HSE06@PBE predicts that a sheet of BiOBr (lattice fixed to that of BiOCl) has an electron affinity of 4.39 eV.

PET-MAD-S 1.6 (machine-learned potential) predicts that rhombohedral Sc2NbMo3 in R-3m has a lowest optical phonon at the zone centre (negative if imaginary) of 155.9 cm⁻¹.

r2SCAN predicts that monoclinic ordered Hf0.5Zr0.5Ga in C2 ((100) plane strained biaxially by -3%) has a computed band gap of 0.00 eV.

LDA gives tetragonal ZrNbC2 in P4/mmm (lattice fixed to that of TiNbC2) a density of states within about 0.2 eV of the Fermi level of 0.280 states/eV per atom and a mean Fermi velocity of 7.175 10⁵ m/s.